Compound; System; Theory; Remark; Energy change on adsorption of the intact molecule (negative if bound) [eV]
amorphous SiO2 with 4.1 OH per nm²; "bis(ethylcyclopentadienyl)ruthenium adsorbed on a full inhibitor layer of (3-aminopropyl)triethoxysilane (bound by APTES + H* → SiC7H18NO2* + C2H6O; 1.4 per nm²), less one molecule per cell,, 1.45 nm² cell"; r2SCAN+rVV10; "not checked against measurements; one patch of a glass that a learned potential made; the slab has a lower form"; -1.21
amorphous Si3N4 with 4.3 NH2 and 4.3 NH per nm²; "tetrakis(dimethylamido)hafnium adsorbed on a full inhibitor layer of acetylacetone (enol) (bound by Hacac + NH2* → C5H7O2* + NH3; 3.4 per nm²), less one molecule per cell,, 1.16 nm² cell"; HSE06-D3(BJ)//r2SCAN+rVV10; "not checked against measurements; one patch of a glass that a learned potential made; the slab has a lower form"; -0.93
clean Ru(0001); 1,2,4-triazole adsorbed, 1.01 nm² cell; RPBE//r2SCAN+rVV10; not checked against measurements; 0.17
clean W(110); "MoCl5 adsorbed on a full inhibitor layer of dichlorodimethylsilane (bound by SiMe2Cl2 → SiC2H6* + 2 Cl*; 2.0 per nm²), less one molecule per cell,, 1.48 nm² cell"; r2SCAN+rVV10; "not checked against measurements; the inhibitors move aside, over an unknown barrier"; -6.65
amorphous Al₂O₃ film surface with an areal OH density of 7.2/nm²; tetrakis(ethylmethylamido)hafnium adsorbed, 2.22 nm² cell; HSE06-D3(BJ)//r2SCAN+rVV10; "not checked against measurements; includes a surface proton's move; one patch of a glass that a learned potential made; the slab has a lower form"; -1.66